First-principles data

indium(III) oxide [P63/mmc]
functional: r2SCAN
conduction-band effective mass: 0.19 m0
lab value: In2O3 (Ia-3): electron mass = 0.3 m_e (density-of-states)

K3CrS3 [C2/m]
functional: r2SCAN+rVV10
conduction-band effective mass: 7.00 m0

K4Ac3BiO8 [R-3m]
functional: r2SCAN
conduction-band effective mass: 4.20 m0

C2H9MnNO7P2 [Cc]
functional: r2SCAN+U+rVV10
conduction-band effective mass: 0.71 m0